First-principles data

| Compound | Space group | Case | Theory | Remark | Result |
|---|---|---|---|---|---|
| gaseous COCl2 | - | name: carbonyl chloride | r2SCAN-D4//ωB97X-D3(BJ) | not checked against measurements | adiabatic electron affinity 1.43 eV; anion vertical electron detachment energy (VEDE) 3.53 eV |
| bare Mo(110) | - | reaction Ru(tmm)(CO)3 → C7H5O3Ru* + H* (by C-H scission; Ru(tmm)(CO)3 = tricarbonyl(trimethylenemethane)ruthenium) at a full inhibitor layer of butylphosphonic acid (bound by BuPO3H2 → PC4H10O3* + ½ H2; 5.9 per nm²), 1.54 nm² cell, gas at 10 Pa | transition-state theory on r2SCAN+rVV10 | not checked against measurements; from a constrained structure, not a true saddle; with estimated vibrations | lg(A/s⁻¹) for the forward reaction of the adsorbed reactant, T = 250 °C 10.6; log10 of the forward rate constant from the adsorbed state (s⁻¹) at 250 °C -83.7 |
| gaseous HfCl4(NH3) | - | name: amminetetrachlorohafnium | ωB97X-D3(BJ) | - | θ_max(Cl–Hf–N) 180 degrees |
| reaction CHCHCHCCHCHC* + O* → CCHCHCCHCHC* + OH* on the Rh(211) surface | - | - | r2SCAN+rVV10//rev-vdW-DF2 | not checked against measurements; the slab's lower magnetic state isn't used | ΔEr (each adsorbed species calculated separately) -0.71 eV |
| N(CH3)2* → CH3NCH2* + H* on the Si-terminated C54-TiSi2(111) surface | - | - | r2SCAN+rVV10//rev-vdW-DF2 | the same calculation in rev-vdW-DF2 missed its lab check | activation energy from the adsorbed reactant 1.29 eV |
| methylated amorphous SiO2 (a model of SiOCH), with 2.8 Si-CH3 and 1.4 OH per nm², carrying the product of O-H* + Ru(PhEt)(Et-chd) → O-Ru(PhEt)(Et-chd·H)* | - | reaction Ru(PhEt)(Et-chd·H)* + H2 → RuH(PhEt)(Et-chd·H)* + H* (with that H on an atom that held the fragment), 1.45 nm² cell, gas at 10 Pa | transition-state theory on HSE06-D3(BJ)//r2SCAN+rVV10 | not checked against measurements; a lower path may exist; one patch of a glass that a learned potential made; the slab may have a lower form | log10 of the forward rate constant from the adsorbed state (s⁻¹) at 250 °C -1.5 |
| amorphous In-Ga-Zn oxide (In:Ga:Zn = 2:3:1) | - | In atom (bonded to 5 O; 3.79 Å from the defect) at an O vacancy (charge 0; the missing O was bonded to 1 In and 2 Ga; nearest metals Ga at 1.4 Å, Ga at 1.7 Å, In at 2.3 Å, Ga at 3.5 Å and Zn at 3.6 Å) | r²SCAN | such values missed their lab check, which had only other elements; a learned potential made the glass | QCC C_Q for In-115 -95 MHz; quadrupole asymmetry parameter η 0.59 |
| aqueous oxidation of the Si-H bond of Si(SiH3)2F-H (a cluster model of silicon) by H2O2 with HF | - | concerted oxidation pathway, 3 extra explicit waters, 1 mol L⁻¹ pre-associated etchant | PBE0-D3(BJ)/SMD//B3LYP-D4 | this method missed its lab check | Gibbs free energy of association of the separated reactants into the reactant complex at 25 °C 23.0 kJ mol⁻¹; free energy barrier from the separated reactants at 25 °C for forming Si–O and H–O bonds and breaking Si–H and O–O bonds with transfer of 4 H 90.9 kJ mol⁻¹; relative Gibbs energy of the post-reaction complex (25 °C, separated reactants as zero) -424.8 kJ mol⁻¹ |
| polar orthorhombic (Pca21) HfO2 with Al on 6.25% of the cation sites and Ta on 6.25% of the cation sites | - | stress-free, one quasi-random Hf28Al2Ta2O64 cell, single domain, axis 1 the long one and 3 along the polarization as counted from fluorite | r2SCAN+rVV10 | not checked against measurements | elastic constant C44 93 GPa; elastic constant C55 85 GPa; elastic constant C66 126 GPa |
| low-density a-InGaZnO4 model with ρ = 4.75 g·cm⁻³ | - | O atom (bonded to 3 Ga at 1.90 to 1.97 Å), undefected host, quenched structure no. 1 | r2SCAN with semicore states | such values missed their lab check; a learned potential made the glass | C_Q(¹⁷O) 5.10 MHz |
| P21/c HfO2 with 6.25% of the cations replaced by Ca, charge-balanced by O vacancies at 3.12% site concentration | - | fully relaxed Hf30Ca2O62 supercell, one special quasi-random structure | GGA-PBEsol | not checked against measurements | shortest axis of the pseudocubic unit cell 5.123 Å; intermediate pseudocubic lattice parameter 5.174 Å; longest pseudocubic lattice parameter 5.296 Å |
| NbB2 (niobium diboride) | No. 191 | interstitial Co diffusion | r²SCAN | - | magnetic moment of the cobalt atom in the minimum-energy configuration 0.0 Bohr magnetons; ΔV_rel (ground state) 16.1 Å3; shortest Co-B distance in the lowest-energy state 1.91 Å |
| CO overlayer on ScSi(010) (mixed Sc/Si termination, c < a < b) | - | slab cell with a surface area of 1.16 nm² | r2SCAN+rVV10//rev-vdW-DF2 | not checked against measurements; the surface itself rearranges | mean adsorption energy (per adsorbate, negative for favorable adsorption) at a surface density of 10.3 nm⁻² -1.14 eV |
| gaseous ScCp2 | - | name: bis(cyclopentadienyl)scandium | PBE0-D3(BJ)//ωB97X-D3(BJ) | not checked against measurements | vertical ionisation energy (VIE) 5.27 eV; adiabatic ionization potential 5.16 eV |
| MoP (molybdenum phosphide) | No. 187 | free-standing (10-10) slab, 0.84 nm thick,, asymmetric slab of 6 atomic layers, ordered H adlayer of 9.7 atoms/nm² on the P-terminated top surface, T = 300 K, transport along [1-210] | PBEsol + non-self-consistent spin-orbit coupling on rescaled r2SCAN geometries | not checked against measurements | ballistic Landauer conductance per unit width at μ − EF = -0.2 eV 6.09 G₀/nm; ballistic Landauer conductance per unit width at μ − EF = -0.1 eV 6.23 G₀/nm; ballistic Landauer conductance per unit width at μ − EF = +0.1 eV 7.91 G₀/nm; ballistic Landauer conductance per unit width at μ − EF = +0.2 eV 7.05 G₀/nm |
| two-atom system of uncharged Ne and Rh in free space | - | lowest state found, E(AB) − E(A) − E(B) | scalar-relativistic CCSD(T) | not checked against measurements | pair interaction energy at an interatomic distance of 1.3 Å 18.27 eV; pair interaction energy at an interatomic distance of 1.4 Å 11.56 eV; pair interaction energy at an interatomic distance of 1.5 Å 7.356 eV; pair interaction energy at an interatomic distance of 2 Å 1.071 eV; pair interaction energy at an interatomic distance of 2.2 Å 0.516 eV; pair interaction energy at an interatomic distance of 2.4 Å 0.265 eV |
| free-standing (010) slab of polar orthorhombic (Pca21) ZrO2 with 6 cation layers | - | polar axis ∥ c, double-sided H2O adsorption at 3 per 27 Å² per face | HSE06 on r2SCAN+rVV10 geometries | the same calculation in r2SCAN+rVV10 missed its lab check | surface formation energy (mean of both faces, relative to the crystal and free H2O at 0 K) -0.3 J/m2; average adsorption energy E_ads per H2O molecule, referenced to the clean slab (negative if favourable) -1.158 eV |
| Si (silicon) | No. 194 | Ge substituting for Si at the I3-type (T2) stacking fault on the (0001) plane, charge state 0 | r2SCAN (VASP) | - | net atomic charge of Ge from Bader analysis, site nearest the fault plane -0.4 e; d_min(Ge–Si) at the site closest to the fault plane 2.385 Å; Ge off-site displacement (site nearest the fault plane) 0.00 Å; Bader charge of Ge far from the fault -0.4 e; d_min(Ge–Si) far from the fault 2.387 Å; distance of the Ge atom from its ideal site in the bulk-like region far from the fault 0.00 Å |
| Cr-substituted polar orthorhombic ZrO2 with Cr on 6.25% of cation sites and 1.56% of the O sites vacant to compensate it | - | fully relaxed Zr30Cr2O63 supercell, one special quasi-random structure | r²SCAN | - | mean strain-clamped static permittivity, electronic plus ionic 25.1; static dielectric constant along the long a axis at fixed strain 21.2; strain-clamped static dielectric constant εbb 26.7; κ along the polar axis c (static, fixed strain) 27.5 |
| an extra Cu atom in amorphous SnO2 | - | charge +2, mean over cells | r²SCAN | a learned potential made the glass | Q_Bader(Cu) at the initial minimum of the migration path 1.19 e; total magnetization at the starting point of the migration path 1 Bohr magnetons; nearest-neighbour distance of Cu in the initial state of migration 1.92 Å; glass strain energy at the initial minimum of the migration path 1.77 eV |
| polar orthorhombic (Pca21) ZrO2 with Be on 9.38% of the cation sites and compensating vacancies on 4.69% of the O sites | - | stress-free, one quasi-random Zr29Be3O61 cell, single domain, axis 1 the long one and 3 along the polarization as counted from fluorite | HSE | not checked against measurements; a more distorted form of the stress-free polar phase is lower | elastic constant C44 67 GPa; elastic constant C55 66 GPa; elastic constant C66 83 GPa |
| free-standing (011) slab of polar orthorhombic (Pca21) HfO2 with 8 cation layers | - | polar axis ∥ c, double-sided H2O adsorption at 4 per 37 Å² per face | one-shot HSE06 on r2SCAN+rVV10 orbitals and geometries | this method missed its lab check; some molecules are loosely bound and turn easily; sensitive to the arrangement of H; the k-mesh can miss a band edge | E_vac − E_VBM(bulk) at the positive polar surface 6.33 eV; IP (bulk VBM, P⁻ surface) 7.65 eV |
| the gas-phase dissociation SnCp → Sn + Cp | - | - | B2GP-PLYP-D3(BJ)//ωB97X-D3(BJ) | not checked against measurements; an atom's spin-orbit lowering may be too small | D_0 2.53 eV |
| gaseous RhHCl⁺ | - | triplet, rearranged, cation of: chlorohydridorhodium | ωB97X-D3(BJ) | - | zero-point energy correction 0.229 eV |